Computed values

At the optB86b-vdW level, KLaYMnO5 (Imm2) (remark: doubtful: it includes the strain energy of another functional's geometry) shows a mixing energy relative to KY2MnO5 and KLa2MnO5 in the Immm structure of 10.38 meV/atom.